Relaxed structures from a DFT study of an adlayer of NH on Rh(100)

They can include metastable forms and reference structures, such as a clean host or a free molecule. Learned potentials proposed many of the starting structures, and made any amorphous part.

A slab (HNRh80), relaxed in rev-vdW-DF2 with the first 48 atoms held:
82
Lattice="10.7803 0 0 0 10.7803 0 0 0 22.5" pbc="T T F"
Rh 0 0 6
Rh 2.695 0 6
Rh 5.39 0 6
Rh 8.085 0 6
Rh 0 2.695 6
Rh 2.695 2.695 6
Rh 5.39 2.695 6
Rh 8.085 2.695 6
Rh 0 5.39 6
Rh 2.695 5.39 6
Rh 5.39 5.39 6
Rh 8.085 5.39 6
Rh 0 8.085 6
Rh 2.695 8.085 6
Rh 5.39 8.085 6
Rh 8.085 8.085 6
Rh 1.347 1.347 7.906
Rh 4.043 1.347 7.906
Rh 6.738 1.347 7.906
Rh 9.433 1.347 7.906
Rh 1.347 4.043 7.906
Rh 4.043 4.043 7.906
Rh 6.738 4.043 7.906
Rh 9.433 4.043 7.906
Rh 1.347 6.738 7.906
Rh 4.043 6.738 7.906
Rh 6.738 6.738 7.906
Rh 9.433 6.738 7.906
Rh 1.347 9.433 7.906
Rh 4.043 9.433 7.906
Rh 6.738 9.433 7.906
Rh 9.433 9.433 7.906
Rh 0 0 9.811
Rh 2.695 0 9.811
Rh 5.39 0 9.811
Rh 8.085 0 9.811
Rh 0 2.695 9.811
Rh 2.695 2.695 9.811
Rh 5.39 2.695 9.811
Rh 8.085 2.695 9.811
Rh 0 5.39 9.811
Rh 2.695 5.39 9.811
Rh 5.39 5.39 9.811
Rh 8.085 5.39 9.811
Rh 0 8.085 9.811
Rh 2.695 8.085 9.811
Rh 5.39 8.085 9.811
Rh 8.085 8.085 9.811
Rh 1.347 1.347 11.737
Rh 4.047 1.342 11.741
Rh 9.427 1.343 11.739
Rh 6.737 1.358 11.726
Rh 1.347 4.043 11.73
Rh 4.043 4.043 11.737
Rh 6.737 4.043 11.741
Rh 9.432 4.043 11.737
Rh 1.348 6.738 11.737
Rh 4.048 6.743 11.74
Rh 6.737 6.727 11.726
Rh 9.427 6.742 11.74
Rh 1.347 9.433 11.741
Rh 4.032 9.433 11.726
Rh 6.738 9.433 11.683
Rh 9.444 9.433 11.726
Rh -0.001 0.003 13.556
Rh 2.697 0.003 13.556
Rh 0.001 2.695 13.557
Rh 2.696 2.695 13.557
Rh 5.388 2.694 13.556
Rh 8.09 2.693 13.556
Rh 0.001 5.391 13.557
Rh 2.696 5.39 13.557
Rh 5.388 5.392 13.556
Rh 8.089 5.391 13.556
Rh 0 8.083 13.556
Rh 2.697 8.082 13.556
Rh 5.401 8.096 13.605
Rh 8.076 8.095 13.605
Rh 5.4 10.77 13.604
Rh 8.075 10.77 13.605
N 6.739 9.433 14.553
H 6.737 9.434 15.583

A slab (HNRh80), relaxed in rev-vdW-DF2 with the first 48 atoms held:
82
Lattice="10.7803 0 0 0 10.7803 0 0 0 22.5" pbc="T T F"
Rh 0 0 6
Rh 2.695 0 6
Rh 5.39 0 6
Rh 8.085 0 6
Rh 0 2.695 6
Rh 2.695 2.695 6
Rh 5.39 2.695 6
Rh 8.085 2.695 6
Rh 0 5.39 6
Rh 2.695 5.39 6
Rh 5.39 5.39 6
Rh 8.085 5.39 6
Rh 0 8.085 6
Rh 2.695 8.085 6
Rh 5.39 8.085 6
Rh 8.085 8.085 6
Rh 1.347 1.347 7.906
Rh 4.043 1.347 7.906
Rh 6.738 1.347 7.906
Rh 9.433 1.347 7.906
Rh 1.347 4.043 7.906
Rh 4.043 4.043 7.906
Rh 6.738 4.043 7.906
Rh 9.433 4.043 7.906
Rh 1.347 6.738 7.906
Rh 4.043 6.738 7.906
Rh 6.738 6.738 7.906
Rh 9.433 6.738 7.906
Rh 1.347 9.433 7.906
Rh 4.043 9.433 7.906
Rh 6.738 9.433 7.906
Rh 9.433 9.433 7.906
Rh 0 0 9.811
Rh 2.695 0 9.811
Rh 5.39 0 9.811
Rh 8.085 0 9.811
Rh 0 2.695 9.811
Rh 2.695 2.695 9.811
Rh 5.39 2.695 9.811
Rh 8.085 2.695 9.811
Rh 0 5.39 9.811
Rh 2.695 5.39 9.811
Rh 5.39 5.39 9.811
Rh 8.085 5.39 9.811
Rh 0 8.085 9.811
Rh 2.695 8.085 9.811
Rh 5.39 8.085 9.811
Rh 8.085 8.085 9.811
Rh 1.348 1.349 11.725
Rh 6.738 1.346 11.726
Rh 4.039 1.354 11.725
Rh 9.436 1.354 11.725
Rh 1.348 4.044 11.734
Rh 6.738 4.033 11.74
Rh 4.05 4.055 11.746
Rh 9.425 4.055 11.746
Rh 1.347 6.737 11.733
Rh 4.051 6.725 11.745
Rh 6.737 6.747 11.739
Rh 9.424 6.725 11.746
Rh 1.348 9.431 11.726
Rh 4.038 9.426 11.724
Rh 6.737 9.434 11.724
Rh 9.437 9.426 11.724
Rh 2.697 0 13.55
Rh 5.39 -0.001 13.55
Rh 8.085 -0.001 13.55
Rh 10.778 0 13.55
Rh 0.005 2.689 13.554
Rh 2.69 2.689 13.554
Rh 5.38 2.663 13.553
Rh 8.095 2.663 13.553
Rh 0.01 5.391 13.559
Rh 2.686 5.392 13.559
Rh 0.004 8.09 13.554
Rh 2.691 8.089 13.554
Rh 5.38 8.118 13.553
Rh 8.095 8.118 13.553
Rh 5.32 5.391 13.678
Rh 8.155 5.391 13.678
N 6.737 5.389 14.919
H 6.737 5.392 15.949

A slab (H4N4Rh80), relaxed in rev-vdW-DF2 with the first 48 atoms held:
88
Lattice="10.7803 0 0 0 10.7803 0 0 0 22.5" pbc="T T F"
Rh 0 0 6
Rh 2.695 0 6
Rh 5.39 0 6
Rh 8.085 0 6
Rh 0 2.695 6
Rh 2.695 2.695 6
Rh 5.39 2.695 6
Rh 8.085 2.695 6
Rh 0 5.39 6
Rh 2.695 5.39 6
Rh 5.39 5.39 6
Rh 8.085 5.39 6
Rh 0 8.085 6
Rh 2.695 8.085 6
Rh 5.39 8.085 6
Rh 8.085 8.085 6
Rh 1.347 1.347 7.906
Rh 4.043 1.347 7.906
Rh 6.738 1.347 7.906
Rh 9.433 1.347 7.906
Rh 1.347 4.043 7.906
Rh 4.043 4.043 7.906
Rh 6.738 4.043 7.906
Rh 9.433 4.043 7.906
Rh 1.347 6.738 7.906
Rh 4.043 6.738 7.906
Rh 6.738 6.738 7.906
Rh 9.433 6.738 7.906
Rh 1.347 9.433 7.906
Rh 4.043 9.433 7.906
Rh 6.738 9.433 7.906
Rh 9.433 9.433 7.906
Rh 0 0 9.811
Rh 2.695 0 9.811
Rh 5.39 0 9.811
Rh 8.085 0 9.811
Rh 0 2.695 9.811
Rh 2.695 2.695 9.811
Rh 5.39 2.695 9.811
Rh 8.085 2.695 9.811
Rh 0 5.39 9.811
Rh 2.695 5.39 9.811
Rh 5.39 5.39 9.811
Rh 8.085 5.39 9.811
Rh 0 8.085 9.811
Rh 2.695 8.085 9.811
Rh 5.39 8.085 9.811
Rh 8.085 8.085 9.811
Rh 1.348 1.347 11.689
Rh 4.063 1.348 11.74
Rh 6.738 1.347 11.717
Rh 9.413 1.347 11.739
Rh 1.347 4.043 11.717
Rh 4.023 4.043 11.74
Rh 6.738 4.043 11.689
Rh 9.453 4.043 11.739
Rh 1.347 6.738 11.689
Rh 4.063 6.737 11.74
Rh 6.738 6.738 11.717
Rh 9.413 6.738 11.74
Rh 1.348 9.433 11.717
Rh 4.023 9.433 11.739
Rh 6.738 9.433 11.689
Rh 9.453 9.433 11.74
Rh 0.009 0.013 13.598
Rh 2.686 0.013 13.598
Rh 0.009 2.682 13.598
Rh 2.686 2.682 13.598
Rh 5.399 2.709 13.598
Rh 8.076 2.708 13.598
Rh 0.009 5.403 13.598
Rh 2.686 5.404 13.598
Rh 5.399 5.377 13.598
Rh 8.076 5.377 13.598
Rh 0.009 8.072 13.598
Rh 2.686 8.072 13.598
Rh 5.399 8.098 13.598
Rh 8.076 8.099 13.598
Rh 5.399 10.767 13.598
Rh 8.076 10.767 13.598
N 1.348 1.347 14.558
N 6.74 4.042 14.558
N 1.348 6.738 14.558
N 6.736 9.433 14.558
H 1.348 1.347 15.588
H 6.739 4.042 15.588
H 1.348 6.737 15.588
H 6.736 9.433 15.588

A slab (H4N4Rh80), relaxed in rev-vdW-DF2 with the first 48 atoms held:
88
Lattice="10.7803 0 0 0 10.7803 0 0 0 22.5" pbc="T T F"
Rh 0 0 6
Rh 2.695 0 6
Rh 5.39 0 6
Rh 8.085 0 6
Rh 0 2.695 6
Rh 2.695 2.695 6
Rh 5.39 2.695 6
Rh 8.085 2.695 6
Rh 0 5.39 6
Rh 2.695 5.39 6
Rh 5.39 5.39 6
Rh 8.085 5.39 6
Rh 0 8.085 6
Rh 2.695 8.085 6
Rh 5.39 8.085 6
Rh 8.085 8.085 6
Rh 1.347 1.347 7.906
Rh 4.043 1.347 7.906
Rh 6.738 1.347 7.906
Rh 9.433 1.347 7.906
Rh 1.347 4.043 7.906
Rh 4.043 4.043 7.906
Rh 6.738 4.043 7.906
Rh 9.433 4.043 7.906
Rh 1.347 6.738 7.906
Rh 4.043 6.738 7.906
Rh 6.738 6.738 7.906
Rh 9.433 6.738 7.906
Rh 1.347 9.433 7.906
Rh 4.043 9.433 7.906
Rh 6.738 9.433 7.906
Rh 9.433 9.433 7.906
Rh 0 0 9.811
Rh 2.695 0 9.811
Rh 5.39 0 9.811
Rh 8.085 0 9.811
Rh 0 2.695 9.811
Rh 2.695 2.695 9.811
Rh 5.39 2.695 9.811
Rh 8.085 2.695 9.811
Rh 0 5.39 9.811
Rh 2.695 5.39 9.811
Rh 5.39 5.39 9.811
Rh 8.085 5.39 9.811
Rh 0 8.085 9.811
Rh 2.695 8.085 9.811
Rh 5.39 8.085 9.811
Rh 8.085 8.085 9.811
Rh 1.348 1.348 11.724
Rh 6.738 1.347 11.723
Rh 1.348 4.043 11.681
Rh 4.043 4.043 11.724
Rh 6.738 4.043 11.681
Rh 9.433 4.042 11.723
Rh 1.347 6.738 11.723
Rh 6.737 6.737 11.723
Rh 1.348 9.432 11.681
Rh 4.043 9.433 11.723
Rh 6.737 9.433 11.681
Rh 9.433 9.433 11.724
Rh 4.043 1.348 11.755
Rh 9.433 1.347 11.756
Rh 4.043 6.738 11.756
Rh 9.433 6.737 11.755
Rh 0.009 2.703 13.598
Rh 2.686 2.704 13.597
Rh 5.399 2.704 13.598
Rh 8.077 2.704 13.597
Rh 0.009 5.381 13.598
Rh 2.687 5.381 13.597
Rh 5.399 5.38 13.598
Rh 8.076 5.381 13.598
Rh 0.009 8.093 13.597
Rh 2.685 8.095 13.598
Rh 5.4 8.094 13.598
Rh 8.076 8.094 13.597
Rh 0.01 10.77 13.598
Rh 2.687 10.772 13.597
Rh 5.4 10.771 13.598
Rh 8.077 10.771 13.598
N 1.346 4.043 14.555
N 6.737 4.044 14.555
N 1.347 9.433 14.554
N 6.737 9.433 14.555
H 1.346 4.043 15.585
H 6.737 4.045 15.584
H 1.346 9.432 15.584
H 6.735 9.433 15.585

A slab (H4N4Rh80), relaxed in rev-vdW-DF2 with the first 48 atoms held:
88
Lattice="10.7803 0 0 0 10.7803 0 0 0 22.5" pbc="T T F"
Rh 0 0 6
Rh 2.695 0 6
Rh 5.39 0 6
Rh 8.085 0 6
Rh 0 2.695 6
Rh 2.695 2.695 6
Rh 5.39 2.695 6
Rh 8.085 2.695 6
Rh 0 5.39 6
Rh 2.695 5.39 6
Rh 5.39 5.39 6
Rh 8.085 5.39 6
Rh 0 8.085 6
Rh 2.695 8.085 6
Rh 5.39 8.085 6
Rh 8.085 8.085 6
Rh 1.347 1.347 7.906
Rh 4.043 1.347 7.906
Rh 6.738 1.347 7.906
Rh 9.433 1.347 7.906
Rh 1.347 4.043 7.906
Rh 4.043 4.043 7.906
Rh 6.738 4.043 7.906
Rh 9.433 4.043 7.906
Rh 1.347 6.738 7.906
Rh 4.043 6.738 7.906
Rh 6.738 6.738 7.906
Rh 9.433 6.738 7.906
Rh 1.347 9.433 7.906
Rh 4.043 9.433 7.906
Rh 6.738 9.433 7.906
Rh 9.433 9.433 7.906
Rh 0 0 9.811
Rh 2.695 0 9.811
Rh 5.39 0 9.811
Rh 8.085 0 9.811
Rh 0 2.695 9.811
Rh 2.695 2.695 9.811
Rh 5.39 2.695 9.811
Rh 8.085 2.695 9.811
Rh 0 5.39 9.811
Rh 2.695 5.39 9.811
Rh 5.39 5.39 9.811
Rh 8.085 5.39 9.811
Rh 0 8.085 9.811
Rh 2.695 8.085 9.811
Rh 5.39 8.085 9.811
Rh 8.085 8.085 9.811
Rh 1.363 1.347 11.737
Rh 6.726 1.347 11.704
Rh 9.417 1.347 11.7
Rh 1.345 4.025 11.731
Rh 4.028 4.048 11.736
Rh 6.748 4.035 11.694
Rh 9.452 4.061 11.726
Rh 1.343 6.738 11.689
Rh 4.06 6.738 11.727
Rh 6.736 6.738 11.723
Rh 9.406 6.738 11.744
Rh 4.028 9.427 11.736
Rh 6.748 9.441 11.694
Rh 9.452 9.415 11.726
Rh 1.345 9.45 11.731
Rh 4.051 1.347 11.758
Rh 8.092 0.011 13.648
Rh 10.761 0.011 13.599
Rh 2.703 2.697 13.552
Rh 5.416 2.713 13.601
Rh 8.092 2.684 13.648
Rh 10.761 2.684 13.599
Rh 0.009 5.403 13.597
Rh 2.683 5.404 13.598
Rh 5.391 5.383 13.597
Rh 8.066 5.363 13.6
Rh 0.009 8.072 13.597
Rh 2.683 8.072 13.598
Rh 5.391 8.092 13.597
Rh 8.066 8.113 13.6
Rh 2.703 10.779 13.552
Rh 5.416 10.763 13.601
N 9.485 1.347 14.585
N 6.71 4.069 14.572
N 1.347 6.737 14.558
N 6.71 9.406 14.572
H 9.524 1.348 15.614
H 6.69 4.087 15.601
H 1.347 6.737 15.588
H 6.69 9.387 15.601

A slab (H4N4Rh80), relaxed in rev-vdW-DF2 with the first 48 atoms held:
88
Lattice="10.7803 0 0 0 10.7803 0 0 0 22.5" pbc="T T F"
Rh 0 0 6
Rh 2.695 0 6
Rh 5.39 0 6
Rh 8.085 0 6
Rh 0 2.695 6
Rh 2.695 2.695 6
Rh 5.39 2.695 6
Rh 8.085 2.695 6
Rh 0 5.39 6
Rh 2.695 5.39 6
Rh 5.39 5.39 6
Rh 8.085 5.39 6
Rh 0 8.085 6
Rh 2.695 8.085 6
Rh 5.39 8.085 6
Rh 8.085 8.085 6
Rh 1.347 1.347 7.906
Rh 4.043 1.347 7.906
Rh 6.738 1.347 7.906
Rh 9.433 1.347 7.906
Rh 1.347 4.043 7.906
Rh 4.043 4.043 7.906
Rh 6.738 4.043 7.906
Rh 9.433 4.043 7.906
Rh 1.347 6.738 7.906
Rh 4.043 6.738 7.906
Rh 6.738 6.738 7.906
Rh 9.433 6.738 7.906
Rh 1.347 9.433 7.906
Rh 4.043 9.433 7.906
Rh 6.738 9.433 7.906
Rh 9.433 9.433 7.906
Rh 0 0 9.811
Rh 2.695 0 9.811
Rh 5.39 0 9.811
Rh 8.085 0 9.811
Rh 0 2.695 9.811
Rh 2.695 2.695 9.811
Rh 5.39 2.695 9.811
Rh 8.085 2.695 9.811
Rh 0 5.39 9.811
Rh 2.695 5.39 9.811
Rh 5.39 5.39 9.811
Rh 8.085 5.39 9.811
Rh 0 8.085 9.811
Rh 2.695 8.085 9.811
Rh 5.39 8.085 9.811
Rh 8.085 8.085 9.811
Rh 1.362 1.333 11.716
Rh 6.717 1.341 11.74
Rh 4.036 1.368 11.74
Rh 9.438 1.353 11.694
Rh 1.342 4.037 11.694
Rh 4.063 4.049 11.74
Rh 6.744 4.022 11.74
Rh 9.418 4.057 11.716
Rh 4.028 6.723 11.716
Rh 6.732 6.743 11.694
Rh 9.453 6.731 11.74
Rh 1.354 6.758 11.74
Rh 1.327 9.439 11.74
Rh 4.048 9.427 11.694
Rh 6.752 9.447 11.716
Rh 9.426 9.412 11.74
Rh 2.696 -0.001 13.595
Rh 8.086 0.001 13.594
Rh 10.758 0.025 13.599
Rh 0 2.695 13.65
Rh 2.67 2.718 13.6
Rh 5.39 2.695 13.553
Rh 8.11 2.672 13.6
Rh 0.023 5.365 13.599
Rh 2.694 5.389 13.594
Rh 5.413 5.415 13.599
Rh 8.084 5.391 13.595
Rh 0 8.085 13.553
Rh 2.72 8.108 13.599
Rh 5.39 8.085 13.649
Rh 8.06 8.063 13.6
Rh 5.368 10.755 13.6
N 9.407 1.322 14.571
N 1.374 4.069 14.571
N 6.764 6.712 14.571
N 4.017 9.459 14.571
H 9.383 1.298 15.6
H 1.398 4.093 15.6
H 6.788 6.688 15.6
H 3.994 9.482 15.6

A slab (H6N6Rh80), relaxed in rev-vdW-DF2 with the first 48 atoms held:
92
Lattice="10.7803 0 0 0 10.7803 0 0 0 22.5" pbc="T T F"
Rh 0 0 6
Rh 2.695 0 6
Rh 5.39 0 6
Rh 8.085 0 6
Rh 0 2.695 6
Rh 2.695 2.695 6
Rh 5.39 2.695 6
Rh 8.085 2.695 6
Rh 0 5.39 6
Rh 2.695 5.39 6
Rh 5.39 5.39 6
Rh 8.085 5.39 6
Rh 0 8.085 6
Rh 2.695 8.085 6
Rh 5.39 8.085 6
Rh 8.085 8.085 6
Rh 1.347 1.347 7.906
Rh 4.043 1.347 7.906
Rh 6.738 1.347 7.906
Rh 9.433 1.347 7.906
Rh 1.347 4.043 7.906
Rh 4.043 4.043 7.906
Rh 6.738 4.043 7.906
Rh 9.433 4.043 7.906
Rh 1.347 6.738 7.906
Rh 4.043 6.738 7.906
Rh 6.738 6.738 7.906
Rh 9.433 6.738 7.906
Rh 1.347 9.433 7.906
Rh 4.043 9.433 7.906
Rh 6.738 9.433 7.906
Rh 9.433 9.433 7.906
Rh 0 0 9.811
Rh 2.695 0 9.811
Rh 5.39 0 9.811
Rh 8.085 0 9.811
Rh 0 2.695 9.811
Rh 2.695 2.695 9.811
Rh 5.39 2.695 9.811
Rh 8.085 2.695 9.811
Rh 0 5.39 9.811
Rh 2.695 5.39 9.811
Rh 5.39 5.39 9.811
Rh 8.085 5.39 9.811
Rh 0 8.085 9.811
Rh 2.695 8.085 9.811
Rh 5.39 8.085 9.811
Rh 8.085 8.085 9.811
Rh 1.364 1.348 11.719
Rh 6.721 1.347 11.719
Rh 9.433 1.348 11.706
Rh 1.348 4.043 11.697
Rh 4.043 4.026 11.719
Rh 6.738 4.043 11.697
Rh 9.433 4.059 11.719
Rh 1.331 6.738 11.719
Rh 4.043 6.738 11.706
Rh 6.755 6.738 11.719
Rh 1.348 9.433 11.697
Rh 4.043 9.45 11.719
Rh 6.737 9.433 11.697
Rh 9.433 9.416 11.719
Rh 4.042 1.348 11.787
Rh 9.433 6.737 11.788
Rh 8.099 0.013 13.639
Rh 10.766 0.013 13.639
Rh 2.664 2.726 13.607
Rh 5.42 2.726 13.607
Rh 8.098 2.681 13.638
Rh 10.766 2.681 13.641
Rh 0.031 5.359 13.607
Rh 2.709 5.404 13.638
Rh 5.376 5.404 13.639
Rh 8.055 5.359 13.607
Rh 0.031 8.116 13.607
Rh 2.709 8.072 13.64
Rh 5.377 8.072 13.637
Rh 8.056 8.116 13.606
Rh 2.664 10.75 13.606
Rh 5.421 10.75 13.607
N 9.434 1.348 14.62
N 1.349 4.043 14.595
N 6.738 4.043 14.595
N 4.043 6.738 14.619
N 1.348 9.433 14.594
N 6.739 9.434 14.594
H 9.434 1.348 15.649
H 1.35 4.043 15.624
H 6.739 4.045 15.624
H 4.043 6.739 15.648
H 1.349 9.433 15.623
H 6.739 9.435 15.623

A slab (H6N6Rh80), relaxed in rev-vdW-DF2 with the first 48 atoms held:
92
Lattice="10.7803 0 0 0 10.7803 0 0 0 22.5" pbc="T T F"
Rh 0 0 6
Rh 2.695 0 6
Rh 5.39 0 6
Rh 8.085 0 6
Rh 0 2.695 6
Rh 2.695 2.695 6
Rh 5.39 2.695 6
Rh 8.085 2.695 6
Rh 0 5.39 6
Rh 2.695 5.39 6
Rh 5.39 5.39 6
Rh 8.085 5.39 6
Rh 0 8.085 6
Rh 2.695 8.085 6
Rh 5.39 8.085 6
Rh 8.085 8.085 6
Rh 1.347 1.347 7.906
Rh 4.043 1.347 7.906
Rh 6.738 1.347 7.906
Rh 9.433 1.347 7.906
Rh 1.347 4.043 7.906
Rh 4.043 4.043 7.906
Rh 6.738 4.043 7.906
Rh 9.433 4.043 7.906
Rh 1.347 6.738 7.906
Rh 4.043 6.738 7.906
Rh 6.738 6.738 7.906
Rh 9.433 6.738 7.906
Rh 1.347 9.433 7.906
Rh 4.043 9.433 7.906
Rh 6.738 9.433 7.906
Rh 9.433 9.433 7.906
Rh 0 0 9.811
Rh 2.695 0 9.811
Rh 5.39 0 9.811
Rh 8.085 0 9.811
Rh 0 2.695 9.811
Rh 2.695 2.695 9.811
Rh 5.39 2.695 9.811
Rh 8.085 2.695 9.811
Rh 0 5.39 9.811
Rh 2.695 5.39 9.811
Rh 5.39 5.39 9.811
Rh 8.085 5.39 9.811
Rh 0 8.085 9.811
Rh 2.695 8.085 9.811
Rh 5.39 8.085 9.811
Rh 8.085 8.085 9.811
Rh 1.332 1.347 11.716
Rh 4.043 1.348 11.722
Rh 6.753 1.348 11.716
Rh 1.365 4.043 11.699
Rh 4.043 4.043 11.7
Rh 6.72 4.043 11.699
Rh 9.433 4.043 11.734
Rh 1.332 6.738 11.716
Rh 4.043 6.738 11.722
Rh 6.753 6.738 11.716
Rh 1.365 9.433 11.699
Rh 4.043 9.433 11.7
Rh 6.72 9.433 11.699
Rh 9.433 9.433 11.734
Rh 9.433 1.348 11.76
Rh 9.433 6.738 11.759
Rh 2.705 0 13.644
Rh 5.38 0 13.643
Rh 0.024 2.708 13.602
Rh 2.705 2.695 13.643
Rh 5.38 2.695 13.643
Rh 8.062 2.707 13.602
Rh 0.023 5.378 13.602
Rh 2.705 5.39 13.643
Rh 5.38 5.391 13.644
Rh 8.062 5.378 13.602
Rh 0.023 8.097 13.602
Rh 2.705 8.085 13.644
Rh 5.38 8.085 13.644
Rh 8.062 8.097 13.602
Rh 0.024 10.768 13.602
Rh 8.062 10.768 13.602
N 4.043 1.347 14.622
N 1.303 4.043 14.594
N 6.782 4.043 14.594
N 4.043 6.738 14.622
N 1.303 9.433 14.594
N 6.782 9.432 14.594
H 1.265 4.043 15.623
H 6.82 4.043 15.622
H 1.266 9.432 15.622
H 6.82 9.432 15.622
H 4.042 1.347 15.651
H 4.043 6.738 15.651

A slab (H6N6Rh80), relaxed in rev-vdW-DF2 with the first 48 atoms held:
92
Lattice="10.7803 0 0 0 10.7803 0 0 0 22.5" pbc="T T F"
Rh 0 0 6
Rh 2.695 0 6
Rh 5.39 0 6
Rh 8.085 0 6
Rh 0 2.695 6
Rh 2.695 2.695 6
Rh 5.39 2.695 6
Rh 8.085 2.695 6
Rh 0 5.39 6
Rh 2.695 5.39 6
Rh 5.39 5.39 6
Rh 8.085 5.39 6
Rh 0 8.085 6
Rh 2.695 8.085 6
Rh 5.39 8.085 6
Rh 8.085 8.085 6
Rh 1.347 1.347 7.906
Rh 4.043 1.347 7.906
Rh 6.738 1.347 7.906
Rh 9.433 1.347 7.906
Rh 1.347 4.043 7.906
Rh 4.043 4.043 7.906
Rh 6.738 4.043 7.906
Rh 9.433 4.043 7.906
Rh 1.347 6.738 7.906
Rh 4.043 6.738 7.906
Rh 6.738 6.738 7.906
Rh 9.433 6.738 7.906
Rh 1.347 9.433 7.906
Rh 4.043 9.433 7.906
Rh 6.738 9.433 7.906
Rh 9.433 9.433 7.906
Rh 0 0 9.811
Rh 2.695 0 9.811
Rh 5.39 0 9.811
Rh 8.085 0 9.811
Rh 0 2.695 9.811
Rh 2.695 2.695 9.811
Rh 5.39 2.695 9.811
Rh 8.085 2.695 9.811
Rh 0 5.39 9.811
Rh 2.695 5.39 9.811
Rh 5.39 5.39 9.811
Rh 8.085 5.39 9.811
Rh 0 8.085 9.811
Rh 2.695 8.085 9.811
Rh 5.39 8.085 9.811
Rh 8.085 8.085 9.811
Rh 1.333 1.348 11.718
Rh 6.754 1.331 11.731
Rh 4.033 1.356 11.702
Rh 4.045 4.04 11.7
Rh 9.433 4.028 11.718
Rh 1.359 4.054 11.717
Rh 6.729 4.052 11.702
Rh 1.345 6.74 11.7
Rh 4.031 6.726 11.717
Rh 9.441 6.728 11.702
Rh 6.738 6.753 11.718
Rh 1.357 9.425 11.702
Rh 4.058 9.433 11.718
Rh 9.416 9.449 11.731
Rh 9.44 1.354 11.766
Rh 6.731 9.426 11.766
Rh 2.695 0 13.64
Rh 5.366 0.026 13.604
Rh 8.085 0 13.56
Rh 0.032 2.727 13.608
Rh 2.71 2.692 13.644
Rh 5.382 2.704 13.64
Rh 8.059 2.719 13.604
Rh 2.695 5.39 13.645
Rh 5.393 5.375 13.644
Rh 8.085 5.39 13.64
Rh 10.777 5.405 13.644
Rh 0.008 8.077 13.64
Rh 2.68 8.088 13.644
Rh 5.359 8.054 13.608
Rh 8.111 8.061 13.604
Rh 0.024 10.754 13.604
N 4.067 1.326 14.606
N 1.331 4.026 14.611
N 6.76 4.019 14.606
N 4.059 6.754 14.61
N 9.411 6.762 14.606
N 1.323 9.455 14.606
H 4.088 1.309 15.635
H 1.312 4.007 15.64
H 6.777 3.997 15.635
H 4.079 6.774 15.64
H 9.394 6.783 15.635
H 1.302 9.472 15.635

A slab (H6N6Rh80), relaxed in rev-vdW-DF2 with the first 48 atoms held:
92
Lattice="10.7803 0 0 0 10.7803 0 0 0 22.5" pbc="T T F"
Rh 0 0 6
Rh 2.695 0 6
Rh 5.39 0 6
Rh 8.085 0 6
Rh 0 2.695 6
Rh 2.695 2.695 6
Rh 5.39 2.695 6
Rh 8.085 2.695 6
Rh 0 5.39 6
Rh 2.695 5.39 6
Rh 5.39 5.39 6
Rh 8.085 5.39 6
Rh 0 8.085 6
Rh 2.695 8.085 6
Rh 5.39 8.085 6
Rh 8.085 8.085 6
Rh 1.347 1.347 7.906
Rh 4.043 1.347 7.906
Rh 6.738 1.347 7.906
Rh 9.433 1.347 7.906
Rh 1.347 4.043 7.906
Rh 4.043 4.043 7.906
Rh 6.738 4.043 7.906
Rh 9.433 4.043 7.906
Rh 1.347 6.738 7.906
Rh 4.043 6.738 7.906
Rh 6.738 6.738 7.906
Rh 9.433 6.738 7.906
Rh 1.347 9.433 7.906
Rh 4.043 9.433 7.906
Rh 6.738 9.433 7.906
Rh 9.433 9.433 7.906
Rh 0 0 9.811
Rh 2.695 0 9.811
Rh 5.39 0 9.811
Rh 8.085 0 9.811
Rh 0 2.695 9.811
Rh 2.695 2.695 9.811
Rh 5.39 2.695 9.811
Rh 8.085 2.695 9.811
Rh 0 5.39 9.811
Rh 2.695 5.39 9.811
Rh 5.39 5.39 9.811
Rh 8.085 5.39 9.811
Rh 0 8.085 9.811
Rh 2.695 8.085 9.811
Rh 5.39 8.085 9.811
Rh 8.085 8.085 9.811
Rh 1.348 1.332 11.712
Rh 6.738 1.343 11.693
Rh 4.054 1.355 11.709
Rh 9.421 1.355 11.709
Rh 1.347 4.02 11.694
Rh 6.738 4.022 11.708
Rh 4.033 4.066 11.722
Rh 9.443 4.066 11.722
Rh 1.347 6.745 11.692
Rh 4.057 6.732 11.748
Rh 6.738 6.734 11.731
Rh 9.418 6.732 11.748
Rh 4.026 9.416 11.727
Rh 6.738 9.446 11.694
Rh 9.449 9.416 11.726
Rh 1.347 9.46 11.74
Rh 2.729 0.026 13.601
Rh 5.403 0.003 13.641
Rh 8.073 0.003 13.641
Rh 10.746 0.026 13.601
Rh 2.703 2.692 13.632
Rh 5.388 2.68 13.641
Rh 8.088 2.68 13.641
Rh 10.772 2.692 13.632
Rh 5.405 5.362 13.606
Rh 8.07 5.362 13.606
Rh 0.002 8.083 13.598
Rh 2.693 8.083 13.598
Rh 5.403 8.107 13.597
Rh 8.072 8.107 13.597
Rh 0.029 5.384 13.673
Rh 2.666 5.384 13.673
N 4.034 1.319 14.609
N 9.442 1.319 14.609
N 1.347 3.96 14.604
N 6.738 4.078 14.595
N 1.347 6.87 14.582
N 6.738 9.383 14.589
H 4.014 1.298 15.637
H 9.461 1.298 15.637
H 1.348 4.002 15.632
H 6.738 4.117 15.623
H 1.348 6.864 15.612
H 6.737 9.347 15.618
